Computed values

Zr3PdPt2Zn2Al (Amm2)
functional: r²SCAN
product of resistivity and electron mean free path along the least favourable axis: 45.2 ×10⁻¹⁶ Ω m²

monoclinic ULi2S3 (No. 12)
functional: r²SCAN
product of resistivity and electron mean free path along the least favourable axis: 842 ×10⁻¹⁶ Ω m²
charge-current spin polarization Pj: 100 %

monoclinic La4Sb3Se (No. 13)
functional: r²SCAN+rVV10
product of resistivity and electron mean free path along the least favourable axis: 36.6 ×10⁻¹⁶ Ω m²

orthorhombic Ag3SrBa (No. 63)
functional: r²SCAN
product of resistivity and electron mean free path along the least favourable axis: 30.2 ×10⁻¹⁶ Ω m²

Sc13Al2 (P-1)
functional: r²SCAN
product of resistivity and electron mean free path along the least favourable axis: 69.3 ×10⁻¹⁶ Ω m²
charge-current spin polarization Pj: 14 %

orthorhombic Ni2SbAs (No. 57)
functional: r²SCAN
product of resistivity and electron mean free path along the least favourable axis: 11.3 ×10⁻¹⁶ Ω m²

tetragonal Sn2AuPtSr (No. 129)
functional: r²SCAN
product of resistivity and electron mean free path along the least favourable axis: 25.4 ×10⁻¹⁶ Ω m²

tetragonal In4RhMg3 (No. 139)
functional: r²SCAN
product of resistivity and electron mean free path along the least favourable axis: 20.4 ×10⁻¹⁶ Ω m²

trigonal Co3Zr2Sc (No. 164)
functional: r²SCAN
product of resistivity and electron mean free path along the least favourable axis: 17.0 ×10⁻¹⁶ Ω m²
charge-current spin polarization Pj: 54 %

rhombohedral Sc8C3O3N (No. 166)
functional: r²SCAN
product of resistivity and electron mean free path along the least favourable axis: 32.4 ×10⁻¹⁶ Ω m²

SrIr3Si7 (R-3c)
functional: r²SCAN
product of resistivity and electron mean free path along the least favourable axis: 54.4 ×10⁻¹⁶ Ω m²

tetragonal SnMg4Sr2Ge3 (No. 115)
functional: r²SCAN
product of resistivity and electron mean free path along the least favourable axis: 366 ×10⁻¹⁶ Ω m²